{"compound": "antifluorite Li2S", "space_group": "Fm-3m", "system": "Ni incorporated on the Li sublattice (NiLi), 1 in 32", "method": "DFT (PBEsol)", "computed widest DOS gap near the Fermi level E_F [eV]": 1.609, "computed HOMO-LUMO energy gap ΔE_HL [eV]": 0.000}